Simulation summary

compound, symmetry, case, functional, remark, result
ScO2, C2/m, "phosphorus on the oxygen site (P_O) (next to 4 Sc), 1 in 16", HSE06, -, average distance from the dopant site to its 4 nearest neighbors 2.408 Å; volume change per atom 7.093 %
MoNi2Si2, P4/mbm, "(100) face, 6.7 Å film", LDA, doubtful: it includes the strain energy of another functional's geometry, surface energy per unit area 2.64 J m⁻²
betaII-Li2FeSiO4, -, "antimony on the iron site (Sb_Fe), 1 in 4", r2SCAN+rVV10, -, ΔE_sub 3.30 eV
Sr3InAlSi2, Imm2, "(010) face, 9.5 Å film", HSE12, -, E_vac − E_F 3.15 eV
MgCdZn4O6, P3, "lithium on the zinc site (Li_Zn) (site 1 of 2), 1 in 12", r²SCAN, -, ΔE_sub 1.00 eV
Hf5CN4, I4/mmm, "neutral hafnium vacancy (V_Hf) (next to 1 C and 5 N), 50-atom cell", r²SCAN, -, DOS within ~0.4 eV of E_F 0.233 states/eV per atom
Zr8C3N2, C2/m, -, r²SCAN, -, separation of the closest pair of atoms 2.251 Å
VCuGa2, P4/mmm, "neutral gallium-on-vanadium antisite (Ga_V), 32-atom cell", PBEsol, -, DOS within ~0.4 eV of E_F 0.486 states/eV per atom
CaV2O6, C2/m, "rhenium on the vanadium site (Re_V), 16.7% Re", LDA, "doubtful: the moment doesn't fit the electron count, so bands are partly filled on this k-mesh", calculated widest band gap in the vicinity of the Fermi level 2.421 eV; calculated HOMO-LUMO gap 0.000 eV
HgGaAlTe4, I-4, "indium on the mercury site (In_Hg), 1 in 5", HSE06, -, calculated widest band gap in the vicinity of the Fermi level 1.589 eV; calculated HOMO-LUMO gap 0.000 eV
CaSb3, C2/m, "neutral antimony vacancy (V_Sb) (5-fold site), 32-atom cell", optB88-vdW, -, DOS within ~0.4 eV of E_F 0.249 states/eV per atom
Hf3Ta2S2Se8, Cm, "neutral hafnium vacancy (V_Hf) (site 3 of 3), 30-atom cell, from the pure elements", r2SCAN+rVV10, doubtful: it includes the strain energy of another functional's geometry, E_f 5.59 eV